PBEsol gives Hf₃Nb₅Ru₄ in I4/mmm a formation energy of -0.2 eV/atom.

RPA@r2SCAN predicts that Na₂Li₂SnO₄ in C2/m has a formation energy of -2.0 eV/atom.